DFT results

According to PBEsol, a (100)-oriented surface of Al4GaPAs4 [Imm2, #44] (8.0 Å film) has an ionization energy of 5.4 eV.

According to HSE12, a 2D sheet of MoWSnS6 (remark: doubtful: the k-mesh, or the interpolation on it, may be too coarse) has an ionization energy of 6.6 eV.

At the HSE06 level, a (100)-oriented surface of CdSr2As2 [Cmc21, #36] (8.8 Å film) shows an ionization energy of 4.0 eV.

According to r²SCAN, a (100)-oriented surface of ZnMg3O4 [Imm2, #44] (8.7 Å film) has an ionization energy of 5.3 eV.

According to HSE06, a (110)-oriented surface of BeGeSb2 [I-42d, #122] (10.3 Å film) has an ionization energy of 5.0 eV.

At the HISS+SOC level, a (010)-oriented surface of ZrLa2MgO6 [P21/c, #14] (11.5 Å film) shows an ionization energy of 7.0 eV.

At the HSE06 level, the (010) surface of CdZnSSe [Pm] (10.1 Å film) shows an ionization energy of 6.4 eV.

According to HISS+SOC, a (001)-oriented surface of PdCs2H2 [Pnnm, #58] (16.3 Å film) has an ionization energy of 3.3 eV.

According to r²SCAN, a (001)-oriented surface of Rb2GeBr2I2 [I4/mmm, #139] (9.1 Å film) has an ionization energy of 4.8 eV.

At the r²SCAN level, a (11-20)-oriented surface of CoCsF3 [P63/mmc, #194] (9.3 Å film) shows an ionization energy of 4.1 eV.

At the r²SCAN level, a (100)-oriented surface of o-FeLuO3 (11.0 Å film) shows an ionization energy of 4.9 eV.

At the PBEsol level, the (11-20) surface of Tl3OAt [P63/mmc] (10.8 Å film) shows an ionization energy of 4.7 eV.

According to HSE06, a (10-10)-oriented surface of 2H-AlCuO2 [P63/mmc, #194] (4.9 Å film) has an ionization energy of 5.4 eV.

According to r2SCAN+D3(BJ), a 2D sheet of AlScCl6 [R3, #146] (2 layers) has an ionization energy of 8.4 eV.

According to r²SCAN, a (110)-oriented surface of RhKCs2Cl6 [Fm-3m, #225] (14.9 Å film) has an ionization energy of 5.7 eV.

At the r2SCAN+D3(BJ)+SOC level, a (11-20)-oriented surface of GaIn2NSb2 [P3m1, #156] (10.3 Å film) shows an ionization energy of 4.5 eV.

At the PBEsol level, a (11-20)-oriented surface of Ga2In3PSb4 [R3m, #160] (4.4 Å film) shows an ionization energy of 5.0 eV.

At the HSE06 level, a (010)-oriented surface of AgLaCaSe3 [P21/m, #11] (8.3 Å film) shows an ionization energy of 6.4 eV.

At the HSE06 level, a (110)-oriented surface of CsClF [I4/mmm, #139] (6.0 Å film) shows an ionization energy of 7.0 eV.

According to HISS, a neutral Ac vacancy in a sheet of AcFBrI (36-atom cell) (remark: doubtful) has an ionization energy of 7.5 eV.

At the HSE06 level, a (11-20)-oriented surface of HgCdTe2 [P3m1, #156] (4.6 Å film) shows an ionization energy of 5.8 eV.

At the r2SCAN+D3(BJ)-ATM level, a (001)-oriented surface of CdNaRbO2 [C2/c, #15] (4.8 Å film) shows an ionization energy of 2.8 eV.

At the r²SCAN level, the (100) surface of Cu2HfS2Se [C2/m] (9.2 Å film) shows an ionization energy of 4.9 eV.

At the HISS+SOC level, the (110) surface of SnPtO4 [I41md] (4.6 Å film) shows an ionization energy of 8.5 eV.